{"compound": "InGa₂PAs₂(100) slab", "space_group": "I4̄m2", "system": "4.0 Å film", "method": "PBEsol", "mean nearest-neighbor separation [Å]": 2.388, "height difference between the highest and lowest nuclei in the film [Å]": 3.862, "minimum interatomic distance [Å]": 2.278}
{"compound": "antifluorite K2O", "space_group": "Fm-3m", "system": "(110) surface, 9.0 Å film", "method": "r²SCAN", "mean nearest-neighbor separation [Å]": 2.647, "height difference between the highest and lowest nuclei in the film [Å]": 6.825, "minimum interatomic distance [Å]": 2.591}